Within DFT-r2SCAN, a C15 Ir₂Tm(311) slab (half a layer of Ir termination above Tm) is found to have a surface energy of 2.2 J/m².
Within DFT-r2SCAN, a Ga₄Ru₄Sr₃(211) slab in #217 (Ga termination above 2 Ga) is found to have a work function of 3.6 eV.